Calculated properties

an isolated pair of neutral F and Cl atoms (lowest electronic state found, spin-unrestricted) was studied in scalar-relativistic PBE0 (remark: unlike r2SCAN's), where its net number of unpaired electrons at 0.2 Å equals 0.00 and its net number of unpaired electrons at 0.25 Å equals 0.00. Within optB88-vdW on rev-vdW-DF2 geometries, an ordered monolayer of the phosphonic acid C6H7O3P (R-PO(OH)2 → RPO3H* + H*, R = phenyl, H* on a surface anion) on clean (-111) surface of monoclinic ZrO2 (remark: not checked against measurements; a small difference, which magnifies errors; at one density or more, protons moved, so the layer isn't quite the equation's product) is found to have a ΔE_rxn per additional molecule for a coverage change from 2.25 to 4.51 nm⁻² (exothermic if negative) of -2.4 eV. An O atom (bonded to 4 In; 3.97 Å from the defect) at interstitial H (charge -1; as a hydroxyl; nearest metals Ga at 2.4 Å, In at 2.7 Å, In at 2.9 Å, Zn at 2.9 Å and In at 3.1 Å) in amorphous In-Ga-Zn oxide (In:Ga:Zn = 2:1:1) was studied in HSE06 on r2SCAN geometries (remark: such values missed their lab check; a learned potential made the glass; the structure isn't a minimum in HSE06; it may ionize in a larger cell; metals trap two of the electrons, and in HSE06 such forms are almost never as stable as charge +1; includes a lasting rearrangement of the glass), where its ¹⁷O quadrupole coupling constant (C_Q) equals 2.38 MHz. the conversion of adsorbed CH3NC(CH3)O and adsorbed oxygen into adsorbed CH3C(O)NCH2 and adsorbed OH on Ir(111) was studied in harmonic transition-state theory on RPBE//rev-vdW-DF2, where its log10 of the forward rate constant in site⁻¹ s⁻¹ at 200 °C and unit coverages equals -5.0, its log10 of the forward rate constant in site⁻¹ s⁻¹ at 300 °C and unit coverages equals -2.0, its log10 of the forward rate constant in site⁻¹ s⁻¹ at 400 °C and unit coverages equals 0.1 and its lg(k_rev/s⁻¹) at 300 °C, site-normalised, unit coverages equals 1.8. a monolayer of SnSe isostructural with SnS (at +2% strain along the zigzag axis with the other axis held, in a form with no polar shift, on the polar form's lattice) was studied in DFT-LDA (remark: not checked against measurements; the polar form is unstable), where its ΔE vs. the polar structure equals 0.11 meV per 4-atom cell. Within r2SCAN on HSE06 geometries, interstitial Sc in diamond cubic Si (space group Fd-3m) (charge +1, spin 1, about C3v symmetry, nucleus: Si with 4 Si at 2.35 to 2.36 Å, 4.53 Å from the atom with the most spin, mean of 6 alike) (remark: the ground state is unsure) is found to have a spin-up minus spin-down electron count in the atom's Voronoi cell of 0.011 electrons. the reaction MoH2Cp2* → MoH2(cyclo[CCHCHCHCH])(Cp)* + H* on Mo(110) precovered with 4.6 NH per nm² (1.75 nm² cell) was studied in harmonic transition-state theory on RPBE//rev-vdW-DF2 (remark: may be too fast, as any rise to the separated fragments isn't counted), where its log10(k1/s⁻¹), forward step, T = 200 °C equals 1.8, its log10(k1/s⁻¹), forward step, T = 300 °C equals 3.8, its log10(k1/s⁻¹), forward step, T = 400 °C equals 5.3 and its decadic logarithm of the reactive sticking coefficient at 300 °C in the absence of blocking by the layer equals -0.1. the gas-phase reaction InCl3(thf) → InCl3 + THF (thf: tetrahydrofuran) was studied in r2SCAN-D4//PBE0-D3(BJ) (remark: this method missed its lab check), where its bond dissociation energy at 298 K (as an enthalpy) equals 110.0 kJ mol⁻¹. Within r2SCAN ΔSCF on r2SCAN+rVV10 geometries, a surface O atom (bonded to 2 H; accepting 2 H bonds from O, donating an H bond to F; 2.3 Å above the adsorbate-free surface's top heavy atom) beside reacted HF (split into F (on Mg) and H2O (with OH from the slab, with no bond to the surface)) on hydroxylated MgO(111) substrate with 13.1 × 10¹⁴ bridging OH groups/cm² (surface coverage 1.09 nm⁻²) (remark: its lab check passed, but had no case like this; other products may be lower) is found to have a binding energy Eb of the oxygen 1s level with respect to the vacuum level of the surface without adsorbates (calibrated to one measured line) of 536.94 eV, an oxygen 1s core-electron binding energy shift (ΔCEBE) from the same level in the substrate of 4.71 eV, an initial-state contribution to the O 1s core-level shift relative to the substrate peak of 2.99 eV and a final-state (screening) contribution to the O 1s binding energy shift from the substrate line of 1.72 eV. the aqueous reaction of OH⁻ with [B(OH)2F-OSiH3]⁻ (a cluster representing borosilicate glass) that breaks the B–O bond (dissociative reaction path, 1 M etchant, 3 added explicit waters) was studied in r2SCAN-D4/SMD//B3LYP-D4 (remark: this method missed its lab check; the change with temperature is unreliable; continuum solvation is poor at so high a charge), where its base-10 logarithm of the per-bond Eyring rate in s⁻¹ at 80 °C and an etchant concentration of 1 mol L⁻¹ equals 1.8. Within HSE06 (relaxed in HSE06), N on O's site in amorphous In-Ga-Zn oxide (In:Ga:Zn = 3:1:1) (at an O site originally bonded to In at 2.10 Å, In at 2.18 Å, In at 2.23 Å, In at 2.40 Å) (remark: a learned potential made the glass; not checked against measurements, and a related check on crystals missed; one site in one model) is found to have an O-vacancy filling reaction energy vs. ½N2 (q_empty = 0, q_filled = -1, EF at CBM, favorable below zero) of 0.08 eV and an O-vacancy filling reaction energy vs. ½N2 (q_empty = +2, q_filled = -1, EF at CBM, favorable below zero) of 0.46 eV. Within RPBE-D3//r2SCAN+rVV10, acetic acid adsorbed on bare AlN(10-10) (coverage 1.08 per nm², intact) (remark: not checked against measurements; at best metastable, as a reacted form is lower in r2SCAN+rVV10) is found to have an adsorption energy, negative when adsorption is favourable of -1.88 eV. Within DFT (PBEsol), diffusion of the Si vacancy along the coincidence interface of tetragonal WSi2(110) with N-terminated TiN(111) (4:9 heterointerface supercell, azimuthal angle 0.2°, misfit strain of 1.2% and 0.4% accommodated in TiN) (remark: the same calculation in r2SCAN missed its lab check; an idealized interface) is found to have a ΔE_seg (reference: same defect in bulk WSi2, negative = segregation favored) of -0.88 eV. the gas-phase dissociation AuMe(PMe3) → Au(PMe3) + CH3 was studied in ωB97M-V//ωB97X-D3(BJ) (remark: not checked against measurements), where its bond dissociation energy D_0 equals 3.28 eV. Within r2SCAN with semicore states, an In atom (bonded to 6 O at 2.10 to 2.38 Å) in a-InGaZnO (In:Ga:Zn = 3:1:2) (non-defective cell, melt-quench realization 4) (remark: such values missed their lab check, which had only other elements; a learned potential made the glass) is found to have a ¹¹⁵In NMR quadrupolar coupling parameter C_Q of -262 MHz. Within harmonic transition-state theory on RPBE//rev-vdW-DF2, SiF4* dissociation to SiF3* and F* on Mo/Si-terminated t-MoSi2(110) (remark: DFT didn't follow the whole path; the reactant is unbound in this method, so this means little) is found to have a log10(k1/s⁻¹), forward step, T = 200 °C of 3.8, a log10(k1/s⁻¹), forward step, T = 300 °C of 5.2 and a log10(k1/s⁻¹), forward step, T = 400 °C of 6.2. The band of the rock of CH3 bonded to N (mixed with the antisymmetric deformation of CH3 bonded to N; the highest in wavenumber of 5 such; one mode per cell) at the reacting site after the step O-H* + SiMe2(NMe2)2 → O-SiMe(NMe2)2* + CH4 on α-cristobalite SiO2(101) with 4.9 single silanols per nm² (1.6 nm² cell) was studied in r2SCAN+rVV10 (remark: the product may have lower forms), where its share of the assigned vibration in the band equals 49 %. Within r2SCAN with semicore states, a Ga atom (bonded to 4 O at 1.83 to 1.97 Å) in underdense amorphous InGaZnO4 of density 4.75 g/cm³ (non-defective cell, melt-quench realization 8) (remark: such values missed their lab check; a learned potential made the glass) is found to have a ⁷¹Ga NMR quadrupolar coupling parameter C_Q of 23.9 MHz. Within PBEsol on r2SCAN geometries, the model's 23 Zr atoms bonded to seven O in the orthorhombic Hf0.5Zr0.5O2 in a stack of orthorhombic Hf0.5Zr0.5O2 between TiN(111) electrodes (remark: atoms' shifts narrowly missed their lab check; one small model of the interface; the stack's own moments are left out; the shift's zero is unsure by a few tenths of an eV) is found to have a mean initial-state Zr 3d binding-energy shift (relative to the mean line 3 to 5.5 Å from the metal in the orthorhombic Hf0.5Zr0.5O2) of -0.03 eV, a lowest initial-state Zr 3d binding-energy shift (relative to the mean line 3 to 5.5 Å from the metal in the orthorhombic Hf0.5Zr0.5O2) of -0.21 eV and a highest initial-state Zr 3d binding-energy shift (relative to the mean line 3 to 5.5 Å from the metal in the orthorhombic Hf0.5Zr0.5O2) of 0.15 eV. a free-standing α-Al2O3(10-10) slab (corundum, R-3c) with 12 cation layers (indexing cell 4.8 Å × 4.8 Å × 13.0 Å, HF uptake of 3 per 62 Å² per side) was studied in r2SCAN+rVV10 (remark: not checked against measurements), where its effective coordination number (ECoN) of cation layer 1, counted from the surface (average of the two surfaces) equals 4.6, its effective coordination number (ECoN) of cation layer 2, counted from the surface (average of the two surfaces) equals 5.5, its effective coordination number (ECoN) of cation layer 3, counted from the surface (average of the two surfaces) equals 5.6, its effective coordination number (ECoN) of cation layer 4, counted from the surface (average of the two surfaces) equals 5.8, its effective coordination number (ECoN) of cation layer 5, counted from the surface (average of the two surfaces) equals 5.8 and its effective coordination number (ECoN) of cation layer 6, counted from the surface (average of the two surfaces) equals 5.8. Within transition-state theory on r2SCAN-D4//PBE0-D3(BJ) with Lindemann falloff, the gas-phase reaction AlH2I → AlI + H2 (remark: the same calculation in ωB97M-V missed its lab check on main-group rates; the program warned about an electronic state) is found to have a log10 of the rate constant in s⁻¹ at 300 °C in 100 Pa of N2 of -13.7. One impact of a neutral 25 eV Ar atom on chlorinated monoclinic HfO2(-111), with 2.3 terminal Cl and 6.9 bridging Cl per nm² (incident along the normal, on a line that passes 0.48 Å from Cl 1.1 Å above the top and 1.72 Å from Hf 0.6 Å below the top, slab at 0 K, at the moment of the greatest force on the projectile) was studied in r2SCAN molecular dynamics (remark: one trajectory, not a mean), where its force felt by the impacting particle equals 30.0 eV/Å, its projectile–nearest Cl distance equals 1.65 Å, its height of the topmost host atom minus that of the projectile equals -2.46 Å and its kinetic energy carried by the projectile equals 9.22 eV. Within r2SCAN+rVV10, perovskite BaZrO3 with 2 Ca for Ba in 8 formula units (one quasi-random cell, stress-free, space group Pmm2) (remark: not checked against measurements) is found to have a largest deviation of O from its ideal lattice site of 0.50 Å. The reaction AlMe2(OiPr) → AlMe(OiPr)* + Me* (AlMe2(OiPr) = isopropoxodimethylaluminium) at a full inhibitor layer of bis(dimethylamino)dimethylsilane (bound by SiMe2(NMe2)2 → SiC4H12N* + C2H6N*; 1.3 per nm²) on bare W(110) (1.48 nm² cell, gas at 10 Pa) was studied in transition-state theory on rev-vdW-DF2//r2SCAN+rVV10 (remark: not checked against measurements; from a constrained structure, not a true saddle; the inhibitors move aside, over an unknown barrier; the top may be a constrained point on the way into the layer; with estimated vibrations), where its log10(k/s⁻¹) from the adsorbed state at 250 °C equals -4.1.